Calculated properties

Task: estimate the r²SCAN result for interstitial H in cubic Y2O3 (Ia-3) (charge +1, atom: O with 1 H at 0.99 Å, 4 Y at 2.36 to 2.68 Å and 1 O at 2.74 Å, 1.0 Å from the defect).
Answer: Bader charge of O (ground state) -1.45 e and change in the Bader charge of O (from the perfect crystal) 0.02 e

Q: What does CCSD(T)//ωB97X-D3(BJ) give for O atom loss from gaseous PtOCl2 to form PtCl2 (remark: not checked against measurements; a ground state's spin is unsure)?
A: The bond dissociation energy at 0 K is 2.49 eV.

Q: What does ωB97M-V//ωB97X-D3(BJ) give for gaseous TiMeCl2 (name: dichloro(methyl)titanium) (remark: not checked against measurements)?
A: The vertical ionization energy is 8.79 eV, the adiabatic ionization energy is 8.41 eV, the vertical electron affinity is 1.17 eV, the adiabatic electron affinity is 1.61 eV and the anion vertical detachment energy is 2.01 eV.

Task: estimate the rev-vdW-DF2 result for CCCCO/Mo(110) (remark: this method missed its lab check).
Answer: formation energy (against CH4(g), H2O(g) and H2(g)) 4.45 eV

Task: estimate the PBEsol ΔSCF on r2SCAN+rVV10 geometries result for a C atom (in C5H9O2; bonded to 2 C and O) of reacted acetylacetone (enol) (turned into C5H9O2 (with H from the slab, on Si)) on (110) face of silicon whose topmost atoms each carry a single hydrogen atom (adsorbed at an areal density of 0.80/nm²) (remark: not checked against measurements; other products may be lower).
Answer: core-level C 1s binding-energy shift (relative to C bonded to O and 2 C in gaseous Hacac, 1.31, 1.38 and 1.49 Å from its heavy neighbours) -1.88 eV

Task: estimate the optB88-vdW//rev-vdW-DF2 result for the decomposition of adsorbed MoO(H2O)N to adsorbed MoON and H2O over the Mo/N-terminated (001) surface of β-Mo2N (remark: the same calculation in rev-vdW-DF2 missed its lab check).
Answer: activation barrier from the adsorbed reactant 0.56 eV

Task: estimate the r2SCAN ΔSCF result for a Zn atom (neighbours O at 1.94, 1.96, 1.99 and 2.12 Å; nearest metal Zn at 3.07 Å; 2.71 Å from the defect) at interstitial H (charge +1; as a hydroxyl; nearest metals In at 2.6 Å, Zn at 2.7 Å, Zn at 2.7 Å, Zn at 2.7 Å and Ga at 3.3 Å) in low-density a-InGaZnO4 (ρ = 5.24 g/cm³) (remark: not checked against measurements; a learned potential made the glass; without the cell's charged background, about 0.2 eV higher per unit of positive charge).
Answer: core-level Zn 2p binding-energy shift (relative to its element's mean in the defect-free film) 0.14 eV

Q: What does scalar-relativistic MP2 give for an isolated He⁰–Mg⁰ atom pair (pair energy minus the sum of the isolated-atom energies, lowest state found) (remark: not checked against measurements)?
A: The interaction energy (0.6 Å apart) is 63.92 eV, the interaction energy (0.7 Å apart) is 40.76 eV, the interaction energy (0.8 Å apart) is 25.96 eV, the interaction energy (0.9 Å apart) is 16.69 eV, the interaction energy (1 Å apart) is 10.91 eV and the interaction energy (1.1 Å apart) is 7.310 eV.

Q: What does LAK on r2SCAN geometries give for an O atom (bonded to 3 Ga; 3.68 Å from the defect) at an O vacancy holding one H (charge +1; as H on metal; the missing O was bonded to 3 Ga; nearest metals Ga at 1.8 Å, Ga at 1.9 Å, Ga at 2.4 Å, Ga at 3.3 Å and Ga at 3.6 Å) in amorphous Ga2O3 (remark: such values missed their lab check; a learned potential made the glass)?
A: The quadrupole coupling C_Q of ¹⁷O is 6.73 MHz.

Q: What does LAK on r2SCAN geometries give for an O atom (bonded to 2 Ga and 1 Zn; 2.93 Å from the defect) at an O vacancy (charge 0; the missing O was bonded to 2 Ga and 1 Zn; nearest metals Ga at 1.6 Å, Ga at 1.6 Å, Zn at 2.4 Å, Zn at 3.2 Å and Zn at 3.6 Å) in a-In–Ga–Zn–O with cation ratio In:Ga:Zn = 1:1:2 (remark: such values missed their lab check; a learned potential made the glass)?
A: The quadrupole coupling C_Q of ¹⁷O is 4.21 MHz.

Task: estimate the RPBE//rev-vdW-DF2 result for Ti(NH)F3* → TiF3* + NH* on N/Ti-terminated TiN(100) (remark: this method puts whole depositions too far uphill).
Answer: reaction energy (each species adsorbed separately) 1.74 eV

Task: estimate the r²SCAN result for an extra O atom in amorphous Ti42Si8N50 (in one cell, at the highest saddle of the easiest endless path, with nearby atoms Ti 2.01, Si 2.02, Ti 2.03 Å away) (remark: a learned potential made the glass).
Answer: Bader charge of O -1.33 e, rough partial volume of O 3.7 Å³ and largest displacement of a host atom (one of Ti) 0.26 Å

Q: What does rev-vdW-DF2 on r2SCAN+rVV10 geometries give for one Li atom on suspended single-layer h-BN with a 21.8° tilt GB made of 5-7 rings, B-B bonded (remark: the same calculation in r2SCAN+rVV10 missed its lab check)?
A: The binding energy (at its deepest site, against the free atom, positive if bound) is 0.83 eV, the energy relative to the free atom (at the transition state for passing through) is 1.78 eV, the energy relative to an adatom on the pristine sheet (at its deepest site) is -0.66 eV and the energy relative to an adatom on the pristine sheet (at the transition state for passing through) is 1.96 eV.

Task: estimate the r²SCAN result for the complex formed by B replacing Si and P replacing Si (BSi–PSi) in beta-Si3N4 (No. 176) (charge 0, C1 symmetry, local vibrational mode: the 6th highest of 6, in a phonon gap) (remark: may lie within the host's longitudinal optical band).
Answer: share of the mode's kinetic energy (on the defect's B) 0.22, share of the mode's kinetic energy (on an N 1.64 Å from the defect's P) 0.13, share of the mode's kinetic energy (on an N 1.67 Å from the defect's P) 0.09, share of the mode's kinetic energy (on the defect's P) 0.05, share of the mode's kinetic energy (on an N 1.56 Å from the defect's B) 0.03 and share of the mode's kinetic energy (on a nearby Si) 0.03

Q: What does r2SCAN+rVV10//rev-vdW-DF2 give for an adlayer of tmeda on Al/Co-terminated CoAl(110) (0.91 nm² cell, tmeda: tetramethylethylenediamine) (remark: not checked against measurements; the slab's lower magnetic state isn't used)?
A: The mean adsorption energy per adsorbate (negative if bound) (1.1 per nm²) is -1.45 eV and the mean adsorption energy per adsorbate (negative if bound) (2.2 per nm²) is -0.99 eV.

Task: estimate the HSE06 + Boltzmann transport with a constant mean free path result for AuCu3-type ScIn3 (structure optimized with r2SCAN) (remark: not checked against measurements).
Answer: transverse orbital magnetoresistance Δρ/ρ (averaged over three axes, with field times mean free path at 100 T nm) 1.5 %, transverse orbital magnetoresistance Δρ/ρ (averaged over three axes, with field times mean free path at 1000 T nm) 36 %, longitudinal orbital magnetoresistance Δρ/ρ (averaged over three axes, with field times mean free path at 100 T nm) 1.2 % and longitudinal orbital magnetoresistance Δρ/ρ (averaged over three axes, with field times mean free path at 1000 T nm) 21 %

Task: estimate the GGA-PBEsol result for polar orthorhombic (Pca21) Hf0.5Zr0.5O2 with C on 3.12% of the cation sites (stress-free, one quasi-random Zr16Hf15CO64 cell, uniform polarization reversal with oxygen crossing the cation planes, through Pbcm) (remark: not checked against measurements).
Answer: switching barrier 210.7 meV per formula unit, energy of the reversed state relative to the start, with the dopants left in place 0.2 meV per formula unit and spontaneous polarization (half the charge switched along c) 69.3 μC/cm²

Q: What does scalar-relativistic ωB97M-V give for an isolated Sc⁰–Ag⁰ atom pair (pair energy minus the sum of the isolated-atom energies, lowest state found) (remark: not checked against measurements)?
A: The interaction energy (2 Å apart) is 1.310 eV, the interaction energy (2.2 Å apart) is -0.091 eV and the interaction energy (2.4 Å apart) is -0.785 eV.

Q: What does ωB97M-V//ωB97X-D3(BJ) give for the gas-phase dissociation C2F5Br⁻ → CF2BrCF2⁻ (as loosely held pieces) + F (parent molecule: bromopentafluoroethane) (remark: not checked against measurements)?
A: The dissociation energy at 0 K is 3.47 eV.

Q: What does r2SCAN+rVV10 give for a shorted capacitor of polar (Pca21) Hf0.5Zr0.5O2 (111) between Ru(0001) electrodes (6 cation planes thick, ordered alloy, hcp Ru strained to fit the film, abrupt single-domain model, polarization counted from cubic fluorite, with 1/2 N added for each outermost cation at its top interface, at the top electrode) (remark: this method missed its lab check; includes any change in the interface's bonding)?
A: The change in the electron barrier on polarization switching (pointing away from the electrode minus toward it) is -0.05 eV, the change in the electron barrier on polarization switching (pointing away from the electrode minus toward it, scaled to a thick film) is -0.04 eV and the effective screening length is -0.006 Å.

Task: estimate the r2SCAN+rVV10 result for the ligand transfer F* + SiHCl(CH3)2 → Cl* + SiHF(CH3)2, which hands Cl to a top In atom (originally bonded to 6 F) on InF3(01-12) (1.17 nm² cell) (remark: this method missed its lab check on barriers).
Answer: activation barrier (from the adsorbed state) 0.25 eV, transition-state energy (relative to the separated reactants) -0.28 eV, reverse barrier (from the adsorbed products) 0.92 eV and overall barrier (largest rise from any state to a later one, desorption included) 0.49 eV

Q: What does ωB97M-V//ωB97X-D3(BJ) give for gaseous CH2=CHCN (name: acrylonitrile)?
A: The C 2p share of the orbital emptied by vertical ionization is 72 %, the N 2p share of the orbital emptied by vertical ionization is 26 % and the root-mean-square radius of the orbital emptied by vertical ionization is 1.8 Å.

Q: What does optB88-vdW//rev-vdW-DF2 give for the reaction Ta(NH3)F3* → TaF3* + NH3* on N-terminated ε-TaN(10-11) (remark: this method puts whole depositions too far uphill)?
A: The reaction energy (each species adsorbed separately) is -0.64 eV.

Task: estimate the HSE06 on r2SCAN geometries result for an In atom (bonded to 5 O; 2.69 Å from the defect) at interstitial H (charge -1; as a hydroxyl; nearest metals Ga at 2.5 Å, In at 2.7 Å, In at 3.0 Å, In at 3.0 Å and In at 3.3 Å) in a-In–Ga–Zn–O with cation ratio In:Ga:Zn = 3:1:1 (remark: such values missed their lab check, which had only other elements; a learned potential made the glass; it may ionize in a larger cell; metals trap two of the electrons, and in HSE06 such forms are almost never as stable as charge +1; includes a lasting rearrangement of the glass).
Answer: quadrupole coupling C_Q of ¹¹⁵In -258 MHz